Calculated properties

With r2SCAN+rVV10//rev-vdW-DF2, we obtain for CH2CNC* → CH2C* + CN* on Ru(0001) (remark: not checked against measurements) a surface reaction energy ΔE, each adsorbate in its own cell of -0.88 eV.